Compound; Space group; Case; Theory; Remark; Result
monoclinic Sn₂Cs₄Br₃ClI₄; C2/m, no. 12; -; HSE; -; mixing energy relative to Cs₂SnCl₂I₂ and Cs₂SnBr₂I₂ in the I4/mmm structure 0.655 meV per atom
trigonal VMoTe₄; P3̄m1, no. 164; -; r2SCAN0; -; "computed largest gap near EF 1.230 eV; computed ε(lowest unoccupied) − ε(highest occupied) 1.230 eV; largest atomic spin magnetic moment 1.699 μ_B"
BaYIn2; P4/mmm; (110) surface, 13.8 Å film; GAM; -; average DOS within approximately ±0.2 eV of the Fermi level 0.840 states/eV per atom
monoclinic SnHf₃Se₆Te₂; Cm, no. 8; -; r2SCAN+D3(BJ); -; average layer-to-layer distance 6.434 Å
monoclinic CdPbBr₂I₂; C2/m, no. 12; neutral Pb vacancy (V(Pb)), 36-atom cell; rVV10; doubtful: the moment doesn't fit the electron count, so bands are partly filled on this k-mesh; "computed largest gap near EF 2.124 eV; computed ε(lowest unoccupied) − ε(highest occupied) 0.000 eV"
monoclinic Nb₄AsP₃; Cm, no. 8; As-site Te (Te(As)) (site 1 of 2), 1 in 4; GGA-PBEsol; doubtful: the average over energy may be far from the value at the Fermi level itself, and can even change the other way; average DOS within approximately ±0.4 eV of the Fermi level 0.286 states/eV per atom
cubic AlNiCoFe; F4̄3m, no. 216; neutral Ni on the Fe site (Ni(Fe)), 32-atom cell; LDA; -; "average DOS within approximately ±0.4 eV of the Fermi level 1.022 states/eV per atom; spin polarization ratio near the Fermi energy -54.74 %; net μ_spin per cell 30.57 μ_B; largest atomic spin magnetic moment 2.662 μ_B"
monoclinic Pd₄Sc₅Si₆; C2/m, no. 12; neutral Si vacancy (V(Si)) (next to 2 Pd, 6 Sc and 1 Si), 30-atom cell; GGA-PBEsol; -; average DOS within approximately ±0.4 eV of the Fermi level 0.467 states/eV per atom
hexagonal Zn₃Au₂PdZr₃; P6̄2m, no. 189; (101̄0) slab, 19.3 Å film; vdW-DF3-opt1; -; WF 4.3 eV
trigonal CoRhRu; P3m1, no. 156; -; PBEsol+DMFT; -; "highest long-lived on-site d-electron moment in the paramagnetic (PM) phase 0.591 μ_B; largest instantaneous d-shell magnetic moment 1.615 μ_B"
TaSn2S6; C2/m; sheet, 1 layer; rVV10; -; cleavage energy 0.4 J/m^2
1:2 ordered perovskite Ta₂MgBa₃O₉; -; Ta-site Mo (Mo(Ta)), 1 in 6; r²SCAN; -; net μ_spin per cell 1 μ_B
tetragonal InAu₄; I4/m, no. 87; (100) slab, 13.2 Å film; r²SCAN; doubtful: the cells may differ in a second way, such as a distortion that only some of them made, so their differences needn't come from the stated change; WF 4.6 eV
InAgCa₂; -; (100) film, about 10 Å thick ({110} on the underlying cubic axes), with Ba for the outermost Ca; HSE; -; WF 2.5 eV
tetragonal PdSrP; I4₁md, no. 109; (100) slab, 10.5 Å film; BLYP; -; average DOS within approximately ±0.2 eV of the Fermi level 0.569 states/eV per atom
GdFeO3-type TiYO₃; -; Y-site Sc (Sc(Y)), 1 in 8; HLE17; -; "net μ_spin per cell 8 μ_B; largest atomic spin magnetic moment 0.913 μ_B"
Mg3TaPd4; P4/mmm; (110) surface, 4.1 Å film; MACE-MPA-0 (machine-learned potential); -; E_surf 1.3 J/m^2
orthorhombic Al₅Fe; Pmma, no. 51; (001) slab, 20.8 Å film; GGA-PBEsol; -; WF 4.3 eV
monoclinic HgCu₂SiSeTe₃; Cm, no. 8; -; r²SCAN; -; "cell length a 8.556 Å; cell length b 8.585 Å; c-axis lattice parameter 7.161 Å"
orthorhombic CoW₃B₃; Cmcm, no. 63; -; r2SCAN+rVV10; -; average DOS within approximately ±0.4 eV of the Fermi level 0.404 states/eV per atom
Ti2Mn2Co2GaAl; P-4m2; neutral Co-on-Ti antisite (site 2 of 2), 32-atom cell; r2SCAN+rVV10; doubtful; "average DOS within approximately ±0.4 eV of the Fermi level 0.699 states/eV per atom; spin polarization ratio near the Fermi energy -28.41 %; net μ_spin per cell 36.59 μ_B; largest atomic spin magnetic moment 3.607 μ_B"
AlGeTe3; -; neutral Te vacancy in a sheet, 40-atom cell, from the pure elements; LDA; doubtful: it includes the strain energy of another functional's geometry; formation energy E_f 1.1 eV
rhombohedral Rh₆Ta₇; R3̄m, no. 166; (101̄1) slab, 13.3 Å film; r²SCAN; -; E_surf 2.8 J/m^2
MnFe2Ni; I4/mmm; (100) surface, 5.2 Å film; MEAM (force field); -; E_surf 2.1 J/m^2
monoclinic VLiF₆; C2/m, no. 12; F-site O (O(F)) (site 2 of 2), 16.7% O; AM05; -; "net μ_spin per cell 1 μ_B; largest atomic spin magnetic moment 0.740 μ_B"
rhombohedral AlCu₄Pt₃; R3m, no. 160; (112̄0) slab, 4.1 Å film; EAM (force field); -; E_surf 2.0 J/m^2
rhombohedral Ga₄PdIr₂Ba; R3̄m, no. 166; (112̄0) slab, 10.6 Å film; SevenNet-l3i5 (machine-learned potential); -; E_surf 0.8 J/m^2
orthorhombic CuCoCa₂O₄; Cmmm, no. 65; -; PET-OMat-S (machine-learned potential); -; volume 12 Å³ per atom
Co5Ni3Ag2; P3m1; -; rMS-RPBEl; -; "average DOS within approximately ±0.4 eV of the Fermi level 0.788 states/eV per atom; spin polarization ratio near the Fermi energy -61.35 %; largest atomic spin magnetic moment 1.902 μ_B"
Rh7Pt2; P-31m; (10-10) surface, 8.1 Å film; r²SCAN; -; E_surf 2.5 J/m^2
Zn₄Pt₂Ba; -; (100) film, about 8 Å thick (on the ordered crystal's own axes), with Ga for the outermost Zn; HSE; -; computed Eg 0.0 eV
tetragonal CrBaS₂; P4/nmm, no. 129; Cr-site Cu (Cu(Cr)), 1 in 8; GGA-PBEsol; -; energy of substitution -0.1 eV